formula; space group; case; theory; remark; result
CuAu-I Ga₀.₅Al₀.₅As; -; Fe interstitial defect (Feᵢ), chemically ordered alloy; HSE06; "a lower state may be missing; a charge may not be stable; this method missed its lab check on levels"; "zero-phonon line for electron capture in charge state +2 1.61 eV; Franck–Condon relaxation energy on electron trapping by the +2 charge state 0.34 eV; photoluminescence peak energy for radiative recombination of a conduction-band electron with the defect in charge state +2 1.27 eV; photoluminescence linewidth at 300 K for recombination of a conduction-band electron with the defect in charge state +2 0.32 eV"
zinc-blende ZnS; F-43m; interstitial Pd; DD-RSH-CAM; "a lower state may be missing; this method missed its lab check on levels"; "zero-phonon line for electron capture in charge state +1 2.59 eV; Franck–Condon relaxation energy on electron trapping by the +1 charge state 0.86 eV; photoluminescence peak energy for radiative recombination of a conduction-band electron with the defect in charge state +1 1.73 eV; photoluminescence linewidth at 300 K for recombination of a conduction-band electron with the defect in charge state +1 0.51 eV"
cubic ordered Ga₀.₇₅Al₀.₂₅P; P4̄3m; Mo interstitial defect (Moᵢ), chemically ordered alloy; HSE06; "a lower state may be missing; this method missed its lab check on levels"; "zero-phonon line for electron capture in charge state +1 1.20 eV; Franck–Condon relaxation energy on electron trapping by the +1 charge state 0.16 eV; mean phonon energy ħω for electron capture at q = +1 32 meV; HR factor S, lower limit (e⁻ capture, charge state +1) 4.9; classical barrier height E_b for radiationless electron capture at defect charge +1 1.73 eV; photoluminescence peak energy for radiative recombination of a conduction-band electron with the defect in charge state +1 1.05 eV"
luzonite Ga₀.₇₅Al₀.₂₅As; -; Hf-for-Al substitution (Hf_Al), chemically ordered alloy; r2SCAN with HSE06 band edges; this method missed its lab check on levels; "no-phonon line energy for hole trapping by the defect in charge state 0 1.39 eV; relaxation energy E_rel (hole capture, initial charge 0) 0.06 eV; 300 K emission peak width (FWHM) for capture of a VBM hole by the 0 charge state 0.14 eV"
bromellite (beryllia); -; Na-for-Be substitution (Na_Be); r2SCAN with HSE06 band edges + a polaron self-interaction correction; this method missed its lab check on levels; "zero-phonon line for electron capture in charge state 0 7.35 eV; Franck–Condon relaxation energy on electron trapping by the 0 charge state 1.36 eV; mean phonon energy ħω for electron capture at q = 0 107 meV; HR factor S, lower limit (e⁻ capture, charge state 0) 12.7; classical barrier height E_b for radiationless electron capture at defect charge 0 6.61 eV; photoluminescence linewidth at 300 K for recombination of a conduction-band electron with the defect in charge state 0 0.91 eV"
magnesium aluminum oxide spinel; Fd3̄m; W-for-Al substitution (W_Al); r2SCAN with HSE06 band edges; -; "no-phonon line energy for hole trapping by the defect in charge state 0 4.05 eV; relaxation energy E_rel (hole capture, initial charge 0) 1.23 eV; avg. phonon energy (h⁺ capture at q = 0) 81 meV; Huang–Rhys factor S (lower bound, hole capture, q = 0) 15.2; classical barrier for nonradiative hole capture in charge state 0 1.60 eV; 300 K emission peak width (FWHM) for capture of a VBM hole by the 0 charge state 0.78 eV"
tetragonal PTO; P4mm; Rh-for-Ti substitution (Rh_Ti); DD-RSH-CAM; a lower state may be missing; "no-phonon line energy for hole trapping by the defect in charge state -2 2.23 eV; relaxation energy E_rel (hole capture, initial charge -2) 1.65 eV; avg. phonon energy (h⁺ capture at q = -2) 48 meV; Huang–Rhys factor S (lower bound, hole capture, q = -2) 34.1; classical barrier for nonradiative hole capture in charge state -2 0.05 eV"
monoclinic As₂Se₃ (arsenic selenide); C2/m; Ni interstitial defect (Niᵢ); HSE06; "a lower state may be missing; this method missed its lab check on levels"; no-phonon line energy for hole trapping by the defect in charge state +1 0.55 eV
wurtzite cadmium sulphide; -; Mn interstitial defect (Mnᵢ); r2SCAN+rVV10 with HSE06 band edges; a lower state may be missing; "no-phonon line energy for hole trapping by the defect in charge state +1 1.96 eV; relaxation energy E_rel (hole capture, initial charge +1) 0.61 eV; avg. phonon energy (h⁺ capture at q = +1) 14 meV; Huang–Rhys factor S (lower bound, hole capture, q = +1) 42.4; classical barrier for nonradiative hole capture in charge state +1 0.75 eV; 300 K emission peak width (FWHM) for capture of a VBM hole by the +1 charge state 0.42 eV"
monoclinic YAl₃N₄; Cm; K-for-Al substitution (K_Al), ordered alloy, Wyckoff position 2a, coordinated by 4 N at an average distance of 1.95 Å; DD-RSH-CAM; -; "zero-phonon line for electron capture in charge state -1 2.19 eV; Franck–Condon relaxation energy on electron trapping by the -1 charge state 0.92 eV; mean phonon energy ħω for electron capture at q = -1 62 meV; HR factor S, lower limit (e⁻ capture, charge state -1) 14.8; classical barrier height E_b for radiationless electron capture at defect charge -1 0.44 eV; photoluminescence peak energy for radiative recombination of a conduction-band electron with the defect in charge state -1 1.27 eV"
cubic ordered In₀.₇₅Al₀.₂₅As; P4̄3m; Ta-for-In substitution (Ta_In), chemically ordered alloy; DD-RSH-CAM; -; "zero-phonon line for electron capture in charge state +2 0.84 eV; Franck–Condon relaxation energy on electron trapping by the +2 charge state 0.11 eV; mean phonon energy ħω for electron capture at q = +2 30 meV; HR factor S, lower limit (e⁻ capture, charge state +2) 3.8; classical barrier height E_b for radiationless electron capture at defect charge +2 1.16 eV; photoluminescence peak energy for radiative recombination of a conduction-band electron with the defect in charge state +2 0.73 eV"
rhombohedral perovskite LAO; -; N interstitial defect (Nᵢ); HSE06; "a lower state may be missing; this method missed its lab check on levels"; "zero-phonon line for electron capture in charge state 0 2.81 eV; Franck–Condon relaxation energy on electron trapping by the 0 charge state 1.23 eV; mean phonon energy ħω for electron capture at q = 0 90 meV; HR factor S, lower limit (e⁻ capture, charge state 0) 13.6; classical barrier height E_b for radiationless electron capture at defect charge 0 0.51 eV; photoluminescence peak energy for radiative recombination of a conduction-band electron with the defect in charge state 0 1.58 eV"
tetragonal ordered In₀.₅Al₀.₅P; P4̄m2; Ir-for-Al substitution (Ir_Al); HSE06; a lower state may be missing; "no-phonon line energy for hole trapping by the defect in charge state -1 1.26 eV; relaxation energy E_rel (hole capture, initial charge -1) 0.19 eV; avg. phonon energy (h⁺ capture at q = -1) 36 meV; Huang–Rhys factor S (lower bound, hole capture, q = -1) 5.4; classical barrier for nonradiative hole capture in charge state -1 1.46 eV; PL peak position for radiative hole capture by the -1 charge state 1.06 eV"
Al4Sb3As; P-43m; interstitial Cl, an ordered alloy; r2SCAN+rVV10 with HSE06 band edges; a lower state may be missing; "zero-phonon line for electron capture in charge state 0 1.10 eV; Franck–Condon relaxation energy on electron trapping by the 0 charge state 1.24 eV"
triclinic ordered GeSe₀.₂₅S₀.₇₅; P1̄; Sb-for-S substitution (Sb_S), alloy with ordered site occupancy, 2i crystallographic site with 3 adjacent germanium atoms, 2.44 Å away on average; r2SCAN+rVV10 with HSE06 band edges; this method missed its lab check on levels; "zero-phonon line for electron capture in charge state 0 1.36 eV; Franck–Condon relaxation energy on electron trapping by the 0 charge state 0.22 eV; mean phonon energy ħω for electron capture at q = 0 18 meV; HR factor S, lower limit (e⁻ capture, charge state 0) 12.5; classical barrier height E_b for radiationless electron capture at defect charge 0 1.43 eV; photoluminescence linewidth at 300 K for recombination of a conduction-band electron with the defect in charge state 0 0.26 eV"
cadmoselite (cadmium selenide); -; Ni-for-Cd substitution (Ni_Cd); r2SCAN+rVV10 with HSE06 band edges; this method missed its lab check on levels; "zero-phonon line for electron capture in charge state +1 1.33 eV; Franck–Condon relaxation energy on electron trapping by the +1 charge state 0.23 eV; mean phonon energy ħω for electron capture at q = +1 20 meV; HR factor S, lower limit (e⁻ capture, charge state +1) 11.6; classical barrier height E_b for radiationless electron capture at defect charge +1 1.30 eV; photoluminescence linewidth at 300 K for recombination of a conduction-band electron with the defect in charge state +1 0.26 eV"
stibnite antimony sulfide; -; C-for-S substitution (C_S), 4c Wyckoff site, 3 Sb neighbors, mean distance 2.72 Å; r2SCAN+rVV10 with HSE06 band edges; an unsure finite-size correction; "no-phonon line energy for hole trapping by the defect in charge state +5 0.98 eV; relaxation energy E_rel (hole capture, initial charge +5) 0.54 eV; classical barrier for nonradiative hole capture in charge state +5 0.09 eV"
rhombohedral BaTiO3; R3m; Rh on Ti's site; HSE06; -; "zero-phonon line for electron capture in charge state 0 2.72 eV; Franck–Condon relaxation energy on electron trapping by the 0 charge state 0.94 eV; mean phonon energy ħω for electron capture at q = 0 73 meV; HR factor S, lower limit (e⁻ capture, charge state 0) 12.9; classical barrier height E_b for radiationless electron capture at defect charge 0 0.84 eV; photoluminescence peak energy for radiative recombination of a conduction-band electron with the defect in charge state 0 1.78 eV"
HfZrO4; P21; Sc on Zr's site, an ordered alloy; r2SCAN with HSE06 band edges + a polaron self-interaction correction; "a charge may not be stable; this method missed its lab check on levels"; "zero-phonon line for electron capture in charge state 0 4.83 eV; Franck–Condon relaxation energy on electron trapping by the 0 charge state 1.08 eV; mean phonon energy ħω for electron capture at q = 0 53 meV; HR factor S, lower limit (e⁻ capture, charge state 0) 20.3; classical barrier height E_b for radiationless electron capture at defect charge 0 3.23 eV; photoluminescence linewidth at 300 K for recombination of a conduction-band electron with the defect in charge state 0 0.64 eV"
orthorhombic ordered Mg₀.₅Zn₀.₅O; Pmc2₁; Mn-for-Mg substitution (Mn_Mg), chemically ordered alloy; r2SCAN with HSE06 band edges; this method missed its lab check on levels; no-phonon line energy for hole trapping by the defect in charge state 0 1.96 eV
rhombohedral Bi₃SbTe₆; R3̄m; W interstitial defect (Wᵢ), chemically ordered alloy; DD-RSH-CAM; "a lower state may be missing; a charge may not be stable; this method missed its lab check on levels"; "no-phonon line energy for hole trapping by the defect in charge state +2 0.35 eV; relaxation energy E_rel (hole capture, initial charge +2) 0.49 eV; avg. phonon energy (h⁺ capture at q = +2) 10 meV; Huang–Rhys factor S (lower bound, hole capture, q = +2) 47.9; classical barrier for nonradiative hole capture in charge state +2 0.01 eV"
cubic ordered Ga₀.₈₇₅Al₀.₁₂₅As; F4̄3m; Ir-for-Ga substitution (Ir_Ga), ordered alloy, Wyckoff position 4a, coordinated by 4 As at an average distance of 2.46 Å; DD-RSH-CAM; -; no-phonon line energy for hole trapping by the defect in charge state -1 0.99 eV
zinc blende Ge₀.₅Si₀.₅; -; Ce-for-Si substitution (Ce_Si); r2SCAN with HSE06 band edges; "not converged with the cell's size; a charge may not be stable; not checked against measurements"; no-phonon line energy for hole trapping by the defect in charge state -1 0.57 eV